We ran r²SCAN+rVV10 on RbGaGeS4 (P21) and found that its mean Bader basin volume (Rb) is 28.9 Å³, its mean Bader basin volume (Ga) is 12.4 Å³, its mean Bader basin volume (Ge) is 12.7 Å³ and its mean Bader basin volume (S) is 33.5 Å³.
When Cs2Ca(TeO3)2 (No. 166) is calculated with DFT (r2SCAN), the mean Bader basin volume (Cs) is 33.2 Å³, the mean Bader basin volume (Ca) is 12.1 Å³, the mean Bader basin volume (Te) is 20.3 Å³ and the mean Bader basin volume (O) is 18.2 Å³.